Calculated properties

Crystal; Symmetry; System; Theory; Strain energy E_s [meV per atom]; Mean in-plane stress (negative in compression) [GPa]
N8Si5Zr; I-4; -1.5% biaxial strain in the (001) plane; GFN1-xTB (tight binding); 3.444; -3.354